Computed values

SiO2/Si(001), Si dangling bond (backed by three Si, a centre of the Pb family) near the interface, 0.9 Å into the Si from interface 1, total charge +1, reaction: Si-H + H on an anion → bare Si + H2 / r2SCAN (remark: one path at one site in one model; the H2 is bound to the site; may include a change elsewhere in the stack; the reactants have a lower arrangement; only H's modes are counted; the same calculation in HSE06 missed its lab check) / zero-point correction to the forward barrier (with hydrogen): -0.170 eV / zero-point correction to the forward barrier (with deuterium): -0.120 eV / zero-point correction to the reverse barrier (with hydrogen): -0.017 eV / zero-point correction to the reverse barrier (with deuterium): -0.012 eV / zero-point correction to the reaction energy (with hydrogen): -0.153 eV / zero-point correction to the reaction energy (with deuterium): -0.108 eV